r2SCAN+rVV10 gives C13H16Cl3NO7 in P-1 an electric field gradient Vzz at N of -7.16 ×10²¹ V/m², an asymmetry parameter of the electric field gradient at N of 0.37, a N NQCC (absolute value) of 3.54 MHz and a N NQR frequency ν_NQR (highest line) of 2.98 MHz.